Crystal, Symmetry, Case, Method, Remark, Result
Ge3Si3N8, "R-3m, #166", -, PBEsol, -, unit-cell edge length a 5.632 Å; unit-cell parameter c 13.88 Å
SnSi5GeC5, Pm, -, PBEsol, doubtful: it includes the strain energy of another functional's geometry, mixing enthalpy with respect to Pm SnSi5Ge6 and Pm SnSi5C6 231.9 meV/atom
Al3AsSb2, "P3m1, #156", -, PBE, -, unit-cell edge length a 4.292 Å; unit-cell parameter c 10.52 Å; density 3.951 g/cm³; mean distance to the closest neighbouring atom 2.589 Å; average distance from As to its 4 nearest neighbors 2.560 Å
AgCuO2, C2/m, -, PBE, -, smallest interatomic separation 1.882 Å
AuCuSn2, P-3m1, "(11-20) surface, 6.3 Å film", PBE, -, surface energy 0.84 J m⁻²
GaBP2, "P3m1, #156", -, PBE, -, CBM effective mass 0.32 m_e
TiPtSi2, Pmn21, "(010) surface, 5.5 Å film", PBE, -, D(E) averaged from about 0.2 eV below to about 0.2 eV above EF 0.790 states/eV per atom
Ti4NiPt3Si4, "P-43m, #215", -, PBE, -, VRH shear modulus G 73.66 GPa; VRH-averaged elastic modulus E 192.0 GPa; maximum zone-centre phonon frequency ω_max of the modelled cell 369.4 cm^-1; mixing enthalpy with respect to F-43m TiNiSi and F-43m TiPtSi 11.78 meV/atom; Poisson's ratio (Voigt–Reuss–Hill average) 0.304; longitudinal sound velocity vl (polycrystalline) 5.722 km/s
InSb, Pmmn, "(010) surface, 11.7 Å film", PBEsol, -, D(E) averaged from about 0.2 eV below to about 0.2 eV above EF 0.430 states/eV per atom
TiFeSb4, "I422, #97", "(100) surface plane, 13.3 Å film", PBE, -, net magnetization 0.36 Bohr magnetons per atom
Ga3AlN4, "Pm, #6", "neutral interstitial oxygen atom, 32-atom cell, from the pure elements", PBEsol, -, formation enthalpy 1.05 eV
ScSbSe2Te, "R3m, #160", -, LDA, -, computed energy band gap 0.47 eV